At the r2SCAN+rVV10 level, C7H9N3O2 [P-1] shows an effective electron mass at 13° to the ab-plane normal of 1.6 m_e, an effective electron mass at 6° to the [1−10] direction of 3.1 m_e and an effective electron mass at 14° to the [110] direction of 16 m_e. According to r2SCAN+rVV10, Ba4SnI4 [C2/m] has an electron effective mass along the b axis of 0.27 m_e, an effective electron mass at 2° to the [10−1] direction of 0.42 m_e and an effective electron mass at 23° to the ab-plane normal of 1.2 m_e. At the r2SCAN+rVV10 level, Na6Sn2Se7 [C2/c] shows an effective electron mass at 3° to the [101] direction of 0.38 m_e and a me* perpendicular to that axis of 0.30 m_e. According to r²SCAN, SrCa2WN4 [Pbca] has an electron effective mass along [100] of 0.88 m_e, an electron effective mass along c of 1.6 m_e and an electron effective mass along the b axis of 3.5 m_e. At the r²SCAN level, CaZn2Ti8O19 [P1] shows an electron effective mass at 6° from the b axis of 9.8 m_e, an effective electron mass at 15° to the ab-plane normal of 14 m_e and an electron effective mass at 4° from the normal to the bc plane of 24 m_e. According to r²SCAN, tetragonal zirconium oxysulfide [P4/nmm] has an in-plane electron effective mass m*ab of 0.36 m_e and an electron effective mass along c of 0.83 m_e. According to r2SCAN+rVV10, SrSnTe2 [R-3m] has an in-plane electron effective mass m*ab of 0.20 m_e and an electron effective mass along c of 1.5 m_e. According to r2SCAN+rVV10, Rb2PuBr2Cl4 [C2/m] has an effective electron mass at 20° to the ab-plane normal of 9.3 m_e and an electron effective mass along the b axis of 27 m_e. At the r2SCAN+rVV10 level, Sr2(O2)Br3 [C2/m] shows an electron effective mass along the b axis of 13 m_e and an electron effective mass along c of 44 m_e. At the r2SCAN+rVV10 level, OsOF5 (osmium oxypentafluoride) [Pnma] shows an electron effective mass along the b axis of 10 m_e, an electron effective mass along c of 12 m_e and an electron effective mass along [100] of 16 m_e. At the r2SCAN+rVV10 level, K2AgPSe4 [Fddd] shows an electron effective mass along the b axis of 0.49 m_e, an electron effective mass along c of 0.49 m_e and an electron effective mass along [100] of 0.79 m_e. According to r²SCAN, Ag3PdF6 [Fmmm] has an electron effective mass along the b axis of 0.47 m_e, an electron effective mass along c of 3.5 m_e and an electron effective mass along [100] of 6.2 m_e.